Calculated properties

At the r2SCAN level, an O atom (bonded to 1 In, 2 Ga and 1 Zn; 2.28 Å from the defect) at an O vacancy holding one H (charge +1; as H on metal; the missing O was bonded to 1 In, 2 Ga and 1 Zn; nearest metals Ga at 1.8 Å, In at 2.0 Å, Ga at 2.6 Å, Zn at 3.1 Å and Ga at 3.2 Å) in amorphous In-Ga-Zn oxide (In:Ga:Zn = 3:2:1) (remark: not checked against measurements; a learned potential made the glass; without the cell's charged background, about 0.2 eV higher per unit of positive charge; with the core hole its sign may differ) shows an initial-state O 1s core-level shift (CLS) from the mean O binding energy in the defect-free film of 0.35 eV and a ΔEB(O 1s, initial state) with respect to the same site in the defect-free cell of 0.27 eV.
According to r2SCAN, an O atom (bonded to 1 In, 1 Ga and 2 Zn; 3.38 Å from the defect) at an O vacancy (charge +2; the missing O was bonded to 2 In and 1 Ga; nearest metals Ga at 2.0 Å, In at 2.4 Å, In at 2.4 Å, Zn at 3.1 Å and Ga at 3.3 Å) in In-Ga-Zn oxide (amorphous, 2:1:2 metal atomic ratio) (remark: not checked against measurements; a learned potential made the glass; without the cell's charged background, about 0.2 eV higher per unit of positive charge; with the core hole its sign may differ) has an initial-state O 1s core-level shift (CLS) from the mean O binding energy in the defect-free film of 0.89 eV and a ΔEB(O 1s, initial state) with respect to the same site in the defect-free cell of 0.01 eV.
According to r2SCAN, an O atom (bonded to 2 In and 2 Zn; 2.72 Å from the defect) (the higher in shift of 2 such) at an O vacancy holding two H (charge 0; as two H on metals; the missing O was bonded to 3 In and 1 Zn; nearest metals Zn at 2.3 Å, In at 2.3 Å, In at 2.4 Å, In at 2.5 Å and In at 3.0 Å) in amorphous In-Ga-Zn oxide (In:Ga:Zn = 1:3:6) (remark: not checked against measurements; a learned potential made the glass; with the core hole its sign may differ) has an initial-state O 1s core-level shift (CLS) from the mean O binding energy in the defect-free film of 0.29 eV and a ΔEB(O 1s, initial state) with respect to the same site in the defect-free cell of 0.08 eV.
According to r2SCAN, an O atom (bonded to 3 In and 1 Zn; 2.83 Å from the defect) at an O vacancy holding one H (charge -1; as H on metal; the missing O was bonded to 4 In; nearest metals In at 2.0 Å, In at 2.5 Å, In at 2.5 Å, Ga at 2.7 Å and In at 3.2 Å) in amorphous In-Ga-Zn oxide (In:Ga:Zn = 10:1:1) (remark: not checked against measurements; a learned potential made the glass; it may ionize in a larger cell; metals trap two of the electrons, and in HSE06 such forms are almost never as stable as charge +1; includes a lasting rearrangement of the glass; without the cell's charged background, about 0.2 eV higher per unit of positive charge; with the core hole its sign may differ) has an initial-state O 1s core-level shift (CLS) from the mean O binding energy in the defect-free film of 0.08 eV and a ΔEB(O 1s, initial state) with respect to the same site in the defect-free cell of -0.48 eV.
According to r2SCAN, an O atom (neighbours Ga at 1.88 Å (which has 5 O), Ga at 1.98 Å (6 O), In at 2.18 Å (5 O), In at 2.50 Å (4 O); 2.75 Å from the defect) at an O vacancy (charge 0; the missing O was bonded to 4 In; nearest metals In at 1.6 Å, In at 2.2 Å, In at 2.2 Å, In at 2.6 Å and In at 3.6 Å) in amorphous In-Ga oxide (In:Ga = 2:1) (remark: not checked against measurements; a learned potential made the glass; with the core hole its sign may differ) has an initial-state O 1s core-level shift (CLS) from the mean O binding energy in the defect-free film of -0.03 eV and a ΔEB(O 1s, initial state) with respect to the same site in the defect-free cell of 0.55 eV.
According to r2SCAN, an O atom (bonded to 1 In, 1 Ga and 2 Zn; 3.21 Å from the defect) at interstitial H (charge -1; as H on metal; nearest metals In at 1.8 Å, In at 2.2 Å, Zn at 2.4 Å, Ga at 3.1 Å and Ga at 3.3 Å) in amorphous InGaZnO4 (remark: not checked against measurements; a learned potential made the glass; usually not the lowest form at this charge; includes a lasting rearrangement of the glass; without the cell's charged background, about 0.2 eV higher per unit of positive charge; with the core hole its sign may differ) has an initial-state O 1s core-level shift (CLS) from the mean O binding energy in the defect-free film of 0.52 eV and a ΔEB(O 1s, initial state) with respect to the same site in the defect-free cell of -0.03 eV.
According to r2SCAN, an O atom (bonded to 4 Zn; 2.56 Å from the defect) at interstitial H (charge -1; as H on metal; nearest metals Zn at 1.6 Å, In at 2.2 Å, Zn at 2.4 Å, Zn at 3.1 Å and In at 3.3 Å) in amorphous In-Zn oxide (In:Zn = 1:2) (remark: not checked against measurements; a learned potential made the glass; usually not the lowest form at this charge; without the cell's charged background, about 0.2 eV higher per unit of positive charge; with the core hole its sign may differ) has an initial-state O 1s core-level shift (CLS) from the mean O binding energy in the defect-free film of -0.39 eV and a ΔEB(O 1s, initial state) with respect to the same site in the defect-free cell of -0.13 eV.
At the r2SCAN level, an O atom (bonded to 2 Ga and 1 Zn; 2.97 Å from the defect) at interstitial H (charge -1; as H on metal; nearest metals Zn at 1.8 Å, In at 2.0 Å, Zn at 2.0 Å, Ga at 3.1 Å and Zn at 3.6 Å) in In-Ga-Zn oxide (amorphous, 1:3:2 metal atomic ratio) (remark: not checked against measurements; a learned potential made the glass; usually not the lowest form at this charge; includes a lasting rearrangement of the glass; without the cell's charged background, about 0.2 eV higher per unit of positive charge; with the core hole its sign may differ) shows an initial-state O 1s core-level shift (CLS) from the mean O binding energy in the defect-free film of 0.47 eV and a ΔEB(O 1s, initial state) with respect to the same site in the defect-free cell of 0.31 eV.
At the r2SCAN level, an O atom (bonded to 1 In, 1 Ga and 1 Zn; 3.08 Å from the defect) at an O vacancy (charge +2; the missing O was bonded to 2 In, 1 Ga and 1 Zn; nearest metals In at 2.1 Å, Ga at 2.4 Å, In at 2.7 Å, Zn at 2.7 Å and In at 3.5 Å) in In-Ga-Zn oxide (amorphous, 2:1:1 metal atomic ratio) (remark: not checked against measurements; a learned potential made the glass; without the cell's charged background, about 0.2 eV higher per unit of positive charge; with the core hole its sign may differ) shows an initial-state O 1s core-level shift (CLS) from the mean O binding energy in the defect-free film of -0.47 eV and a ΔEB(O 1s, initial state) with respect to the same site in the defect-free cell of 0.07 eV.
According to r2SCAN, an O atom (bonded to 2 In and 2 Ga; 2.86 Å from the defect) at an O vacancy holding two H (charge 0; as two H on metals; the missing O was bonded to 1 In and 2 Ga; nearest metals Ga at 1.8 Å, In at 2.2 Å, Ga at 2.4 Å, Ga at 3.4 Å and Ga at 3.8 Å) in In-Ga-Zn oxide (amorphous, 2:3:1 metal atomic ratio) (remark: not checked against measurements; a learned potential made the glass; with the core hole its sign may differ) has an initial-state O 1s core-level shift (CLS) from the mean O binding energy in the defect-free film of -0.12 eV and a ΔEB(O 1s, initial state) with respect to the same site in the defect-free cell of 0.01 eV.
According to r2SCAN, an O atom (of a hydroxyl; neighbours Ga at 1.96 Å (which has 5 O), Ga at 1.97 Å (5 O); H at 0.974 Å; 0.97 Å from the defect) at interstitial H (charge -1; as a hydroxyl; nearest metals Ga at 2.4 Å, Ga at 2.5 Å, Ga at 2.5 Å, Ga at 2.7 Å and Ga at 2.9 Å) in a-Ga-Zn-O (cation ratio Ga:Zn = 5:1) (remark: not checked against measurements; a learned potential made the glass; metals trap two of the electrons; includes a lasting rearrangement of the glass; without the cell's charged background, about 0.2 eV higher per unit of positive charge; with the core hole its sign may differ) has an initial-state O 1s core-level shift (CLS) from the mean O binding energy in the defect-free film of 0.41 eV and a ΔEB(O 1s, initial state) with respect to the same site in the defect-free cell of 0.99 eV.
At the r2SCAN level, an O atom (bonded to 2 In and 1 Zn; 2.61 Å from the defect) at an O vacancy holding two H (charge 0; as two H on metals; the missing O was bonded to 3 In; nearest metals In at 2.1 Å, In at 2.2 Å, In at 2.2 Å, In at 3.0 Å and In at 3.4 Å) in amorphous In-Ga-Zn oxide (In:Ga:Zn = 4:1:1) (remark: not checked against measurements; a learned potential made the glass; with the core hole its sign may differ) shows an initial-state O 1s core-level shift (CLS) from the mean O binding energy in the defect-free film of 0.15 eV and a ΔEB(O 1s, initial state) with respect to the same site in the defect-free cell of 0.16 eV.
At the r2SCAN level, an O atom (bonded to 3 In and 1 Ga; 3.08 Å from the defect) at interstitial H (charge -1; as a hydroxyl; nearest metals Zn at 2.3 Å, In at 2.5 Å, Zn at 2.5 Å, In at 2.7 Å and In at 3.0 Å) in In-Ga-Zn oxide (amorphous, 3:1:1 metal atomic ratio) (remark: not checked against measurements; a learned potential made the glass; metals trap two of the electrons, and in HSE06 such forms are almost never as stable as charge +1; without the cell's charged background, about 0.2 eV higher per unit of positive charge; with the core hole its sign may differ) shows an initial-state O 1s core-level shift (CLS) from the mean O binding energy in the defect-free film of 0.03 eV and a ΔEB(O 1s, initial state) with respect to the same site in the defect-free cell of -0.11 eV.
According to r2SCAN, an O atom (bonded to 3 In and 1 Zn; 3.42 Å from the defect) at interstitial H (charge +1; as a hydroxyl; nearest metals Zn at 2.5 Å, In at 2.6 Å, In at 2.7 Å, In at 3.1 Å and Zn at 3.1 Å) in a-In-Zn-O (cation ratio In:Zn = 2:1) (remark: not checked against measurements; a learned potential made the glass; includes a lasting rearrangement of the glass; without the cell's charged background, about 0.2 eV higher per unit of positive charge; with the core hole its sign may differ) has an initial-state O 1s core-level shift (CLS) from the mean O binding energy in the defect-free film of 0.55 eV and a ΔEB(O 1s, initial state) with respect to the same site in the defect-free cell of 0.68 eV.
According to r2SCAN, an O atom (bonded to 2 In and 1 Ga; 3.60 Å from the defect) at an O vacancy (charge +2; the missing O was bonded to 3 In and 1 Ga; nearest metals In at 2.1 Å, In at 2.2 Å, In at 2.6 Å, Ga at 2.6 Å and In at 3.6 Å) in amorphous In-Ga oxide (In:Ga = 3:1) (remark: not checked against measurements; a learned potential made the glass; without the cell's charged background, about 0.2 eV higher per unit of positive charge; with the core hole its sign may differ) has an initial-state O 1s core-level shift (CLS) from the mean O binding energy in the defect-free film of 0.07 eV and a ΔEB(O 1s, initial state) with respect to the same site in the defect-free cell of 0.29 eV.
At the r2SCAN level, an O atom (bonded to 2 In and 2 Zn; to 2 In and 1 Zn without the defect; 3.29 Å from the defect) at an O vacancy with one H 2.5 Å away (charge -1; as H on metal; the missing O was bonded to 3 In; the metals nearest to the vacant site are In at 1.9 Å, In at 2.2 Å, In at 2.4 Å, In at 2.5 Å and Ga at 3.6 Å) in In-Ga-Zn oxide (amorphous, 5:1:6 metal atomic ratio) (remark: not checked against measurements; a learned potential made the glass; it may ionize in a larger cell; metals trap two of the electrons, and in HSE06 such forms are almost never as stable as charge +1; includes a lasting rearrangement of the glass; without the cell's charged background, about 0.2 eV higher per unit of positive charge; with the core hole its sign may differ) shows an initial-state O 1s core-level shift (CLS) from the mean O binding energy in the defect-free film of -0.31 eV and a ΔEB(O 1s, initial state) with respect to the same site in the defect-free cell of 0.02 eV.